Calculated properties

SnSi7C8 [P3m1], +2.4% biaxial strain in the (0001) plane; r2SCAN; electron band mass 0.38 m₀